formula & symmetry & system & theory & magnetic moment per atom [μB per atom] \\
\hline
KLaRu2O6 & P4/mmm & - & MS2 & 0.33 \\
Mn$_{2}$SnS$_{4}$ & Cmmm, no. 65 & +2.4% biaxial strain parallel to (001), zero out-of-plane strain & WC & 0.00 \\
Mn$_{2}$PCl & P3m1, no. 156 & opposite spins on successive (11-20) layers & DFT (PBEsol) & 0.00 \\
CrSe$_{2}$ & P-3m1, no. 164 & +3% biaxial strain parallel to (0001), zero out-of-plane strain & r2SCAN meta-GGA & 0.77 \\
Mg4V6O13 & C2 & - & r2SCAN meta-GGA & 0.00 \\
VS$_{2}$ & Pa-3, no. 205 & (001) biaxial strain, ε = -1% & revPBE & 0.51 \\
Fe$_{12}$Ni$_{8}$B$_{6}$Sn$_{3}$ & Fm-3m, no. 225 & - & DFT (PBE) & 0.78 \\
Co$_{2}$Ag & P-3m1, no. 164 & - & LDA (VWN) & 1.10 \\